Simulation summary

## diffusion of manganese in bulk copper
RPBE results
remark: the same calculation in r2SCAN missed its lab check
activation energy including any defect formation: 1.65 eV